{"compound": "single Sr interstitial in amorphous sp² BN", "system": "charge +2, mean over cells", "method": "r²SCAN", "remark": "the glass is a bond-switching model", "Bader charge of Sr at the migration saddle point [e]": 1.58, "M_tot at the migration TS [μB]": 0.0, "d_min(Sr–X), X = any atom, migration saddle point [Å]": 2.48, "strain energy of the glass at the transition state of migration [eV]": -0.01}